Calculated properties

NaHg₂O₂I (space group P6₂22), at 300 K
functional: r²SCAN
lattice thermal conductivity (k_L): 2.5 W/m·K
isotopically pure lattice thermal conductivity: 2.5 W/m·K
κ_ph with boundary scattering for 100 nm grains: 2.0 W/m·K
thermal diffusivity of the lattice: 1.5 mm²/s
C_V/V: 1.69 MJ/(m³ K)
anharmonic linewidth/frequency (heat-capacity-weighted, %): 4.1

o-triiron boride, at 600 K
functional: r²SCAN
remark: metallic, and in good metals electrons carry most of the heat; by PBEsol, their part is 7.5 W/(m K) at 300 K; the lattice part leaves out scattering by electrons, so may be too high
a-axis lattice thermal conductivity: 6.5 W/m·K
b-axis lattice thermal conductivity: 5.8 W/m·K
lattice thermal conductivity along the c axis: 4.4 W/m·K

K6InTe4Cl (space group P63mc), at 300 K
functional: r2SCAN+rVV10
lattice thermal conductivity (k_L): 0.38 W/m·K
isotopically pure lattice thermal conductivity: 0.38 W/m·K
κ_ph with boundary scattering for 100 nm grains: 0.33 W/m·K
thermal diffusivity of the lattice: 0.34 mm²/s
C_V/V: 1.11 MJ/(m³ K)
anharmonic linewidth/frequency (heat-capacity-weighted, %): 5.9

In2SnO5 (space group Cmcm), at 600 K
functional: r²SCAN
a-axis lattice thermal conductivity: 3.9 W/m·K
b-axis lattice thermal conductivity: 3.2 W/m·K
lattice thermal conductivity along the c axis: 5.2 W/m·K

Y3InO6 (space group Cmc21), at 600 K
functional: r²SCAN
a-axis lattice thermal conductivity: 1.9 W/m·K
b-axis lattice thermal conductivity: 1.6 W/m·K
lattice thermal conductivity along the c axis: 2.4 W/m·K

Hf₂TiO₆ (hafnium titanium oxide) (space group P4₂/mnm), at 600 K
functional: r²SCAN
a-axis lattice thermal conductivity: 3.4 W/m·K
b-axis lattice thermal conductivity: 3.4 W/m·K
lattice thermal conductivity along the c axis: 3.9 W/m·K

LaAsO₄ (lanthanum arsenate) (space group I4₁/a), at 300 K
functional: r²SCAN
a-axis lattice thermal conductivity: 7.0 W/m·K
b-axis lattice thermal conductivity: 7.0 W/m·K
lattice thermal conductivity along the c axis: 5.1 W/m·K

Zr₂Pt₂GaSb (zirconium platinum gallium antimonide) (space group I4̄2d), at 600 K
functional: r²SCAN
a-axis lattice thermal conductivity: 5.9 W/m·K
b-axis lattice thermal conductivity: 5.9 W/m·K
lattice thermal conductivity along the c axis: 5.9 W/m·K